Calculated properties

HSE06 run on MgZnSe₂ (magnesium zinc selenide) (space group P-4m2), In at the Mg position, chemically ordered alloy (remark: a lower state may be missing; a further charge may be stable; this method missed its lab check) finished: highest stable charge = 1 e, lowest stable charge = 0.00 e
HSE06 ΔSCF on r²SCAN geometries run on hexagonal lanthanum oxide (space group P-3m1), La vacancy paired with Hf at the La position, charge -2, on the O site with 4 La at 2.37 to 2.45 Å, atom: O with 3 La at 2.29 to 2.32 Å, 2.5 Å from the defect (remark: such values missed their lab check) finished: core-level O 1s binding-energy shift (relative to the same site in the perfect crystal) = -0.62 eV, core-level O 1s binding-energy shift (relative to the mean over O's sites in the perfect crystal) = -0.49 eV
harmonic transition-state theory on r²SCAN+rVV10//rev-vdW-DF2 run on HCHO(ads) → CH₂(ads) + O(ads) on Ru(0001) at a PhEt precoverage of 1.3 nm⁻², 1.59 nm² cell, PhEt: ethylbenzene (remark: the same calculation in rev-vdW-DF2 missed its lab check on clean surfaces' barriers) finished: log10 of the forward rate constant in s⁻¹ (200 °C) = 1.0, log10 of the forward rate constant in s⁻¹ (300 °C) = 3.2, log10 of the forward rate constant in s⁻¹ (400 °C) = 4.7, log10 of the backward rate constant in s⁻¹ (300 °C, per site at unit coverages) = -6.9
harmonic transition-state theory on r²SCAN+rVV10//rev-vdW-DF2 run on elementary step CH₂C(O)CHC(O)O* + * → CHC(O)CHC(O)O* + H* on Pt(111) (remark: the same calculation in rev-vdW-DF2 missed its lab check on barriers) finished: log10 of the forward rate constant in s⁻¹ (200 °C) = 4.6, log10 of the forward rate constant in s⁻¹ (300 °C) = 6.1, log10 of the forward rate constant in s⁻¹ (400 °C) = 7.1, log10 of the backward rate constant in s⁻¹ (300 °C, per site at unit coverages) = 6.3